Calculated properties

| crystal | theory | remark | result |
|---|---|---|---|
| Fd-3m YNi2(100) on Pnma IrGe(001) | r2SCAN+rVV10 | - | work of separation W_sep 3.41 J m⁻²; shortest distance across the interface 2.24 Å; contact potential difference Φ(YNi2) − Φ(IrGe) -1.89 eV |
| Tl(0001) on Ta-ended tungsten carbide-structured TaN(10−11) | r2SCAN+rVV10 | - | work of separation W_sep 2.17 J m⁻²; work of adhesion (lesser of the work of separation and twice the metal surface energy) 0.938 J m⁻²; θc 0 degrees; film–substrate separation 2.58 Å |
| Cr(110) on TaN(11−20) (ε-TaN structure) | r2SCAN+rVV10 | - | work of separation W_sep 3.37 J m⁻²; work of adhesion (lesser of the work of separation and twice the metal surface energy) 3.37 J m⁻²; θc 85.7 degrees; film–substrate separation 1.69 Å |
| Nb5N6(0001)/Rh(111) junction | r2SCAN+rVV10 | - | work of separation W_sep 2.90 J m⁻²; shortest distance across the interface 2.39 Å; contact potential difference Φ(Nb5N6) − Φ(Rh) -1.78 eV |
| BaHBr(001)/Te2SO7(010) junction | r2SCAN+rVV10 | - | work of separation W_sep 0.239 J m⁻²; shortest distance across the interface 2.81 Å; interface dipole potential step ΔV 0.615 eV |
| NaLuS2(10-14)/CuAlS2(110) junction | r2SCAN+rVV10 | - | work of separation W_sep 0.762 J m⁻²; shortest distance across the interface 2.32 Å; interface dipole potential step ΔV -1.82 eV |
| Pt(111) on CdF2(111) | r2SCAN+rVV10 | this method failed a lab check: a work of adhesion's change between two substrates | work of separation W_sep 0.720 J m⁻²; work of adhesion (lesser of the work of separation and twice the metal surface energy) 0.725 J m⁻²; θc 131 degrees |
| P63/mmc Ti(10-10) on P4/mcc NbTe4(100) | r2SCAN+rVV10 | - | work of separation W_sep 2.62 J m⁻²; shortest distance across the interface 2.57 Å; contact potential difference Φ(Ti) − Φ(NbTe4) -0.895 eV |
| Ru(10-10)/ZnTe(110) junction | r2SCAN+rVV10 | this method failed a lab check: work of separation | work of separation W_sep 1.95 J m⁻² |
| BaAgSb(10-12)/GaSe(0001) (P63/mmc) junction, lattice match 2 | r2SCAN+rVV10 | - | work of separation W_sep 0.363 J m⁻²; shortest distance across the interface 2.98 Å; interface dipole potential step ΔV -0.241 eV |
| BaSnO3(110)/ZnSe(110) junction | r2SCAN+rVV10 | - | work of separation W_sep 1.19 J m⁻²; shortest distance across the interface 1.99 Å; interface dipole potential step ΔV -1.13 eV |
| cubic CdS(111)A/Sb2Te2Se(0001) junction | r2SCAN+rVV10 | - | work of separation W_sep 0.370 J m⁻²; shortest distance across the interface 3.17 Å; interface dipole potential step ΔV 0.465 eV |
| I4/mcm Nb5Si3(101) on Imm2 Cu2SnTe3(121) | r2SCAN+rVV10 | - | work of separation W_sep 2.54 J m⁻²; shortest distance across the interface 2.60 Å; contact potential difference Φ(Nb5Si3) − Φ(Cu2SnTe3) -1.17 eV |
| bcc W(110)/HoS(100) junction | r2SCAN+rVV10 | - | work of separation W_sep 2.24 J m⁻²; shortest distance across the interface 2.56 Å; contact potential difference Φ(W) − Φ(HoS) 2.46 eV |
| NiSi(011)/LaAsTe(001) junction | r2SCAN+rVV10 | this method failed a lab check: work of separation | work of separation W_sep 1.34 J m⁻² |
| RbNdS2(10-11)/Sb2Se3(101) junction | r2SCAN+rVV10 | - | work of separation W_sep 0.470 J m⁻²; shortest distance across the interface 2.45 Å; interface dipole potential step ΔV -1.67 eV |